At the r2SCAN+rVV10 level, a neutral vacancy on the S sublattice (site 2 of 3) in ordered ZnS0.75Se0.25 [P3m1] (relative to the pure elements, supercell of 32 atoms) shows a formation energy of 4.29 eV.